Computed values

gaseous AlCl(OH)2, name: chlorodihydroxoaluminium
functional: G0W0@ωB97X-D3(BJ)//ωB97X-D3(BJ)
remark: not checked against measurements
binding energy of occupied level 8, counted from the highest, with levels of like energy grouped: 25.1 eV
binding energy of occupied level 9, counted from the highest, with levels of like energy grouped: 31.2 eV